Simulation summary

When Al7Ir3MoW (No. 149) is calculated with PBE, the formation energy per atom is -0.33 eV atom⁻¹.
We ran r2SCAN+D3(BJ)-ATM on BaS2Sn (No. 14) and found that its formation energy per atom is -1.58 eV atom⁻¹.
We ran r²SCAN on PtSe4Ti (No. 10) (remark: doubtful: it includes the strain energy of another functional's geometry) and found that its formation energy per atom is -0.77 eV atom⁻¹.
We ran PBE+D3(BJ) on CdO2Sn (No. 74) and found that its formation energy per atom is -1.05 eV atom⁻¹.
When V2S5 (I4/mmm) is calculated with LDA, the formation energy per atom is -0.48 eV atom⁻¹.
When S3Sb2Sc2Te3 (No. 8) is calculated with LDA, the formation energy per atom is -0.85 eV atom⁻¹.
When SiGa (F-43m) is calculated with LDA, the formation energy per atom is 0.31 eV atom⁻¹.
When N4Nb3Ta (No. 25) is calculated with PBE (remark: doubtful: it includes the strain energy of another functional's geometry), the formation energy per atom is -1.13 eV atom⁻¹.
When Ti2S3Se (P3m1) is calculated with LDA (remark: doubtful: it includes the strain energy of another functional's geometry), the formation energy per atom is -1.23 eV atom⁻¹.
We ran WC on Sc3C2Cl (P-3m1) and found that its formation energy per atom is -1.08 eV atom⁻¹.
When Sn2V4C3Ge3 (P3m1) is calculated with PBEsol (remark: doubtful: it includes the strain energy of another functional's geometry), the formation energy per atom is 0.57 eV atom⁻¹.
We ran PBEsol on Ni2CoIn3 (Cmmm) and found that its formation energy per atom is -0.14 eV atom⁻¹.